First-principles data

DFT-PBEsol gives B3N2P [No. 119] (at 5 GPa) (remark: without LO-TO splitting) a highest zone-center phonon of 1052 cm-1.

PET-OMat-S (machine-learned potential) predicts that CuRh2Al [No. 225] (remark: without LO-TO splitting) has a highest zone-center phonon of 291 cm-1.

PET-OMat-S+D3(BJ) (machine-learned potential) gives GaAl4N5 [No. 87] (remark: without LO-TO splitting) a highest zone-center phonon of 696 cm-1.

DFT-r2SCAN predicts that BeO [P42/mnm] (remark: without LO-TO splitting) has a highest zone-center phonon of 996 cm-1. Experimentally, BeO (bromellite, P63mc) has a highest zone-centre phonon of 1097 cm⁻¹ (Raman).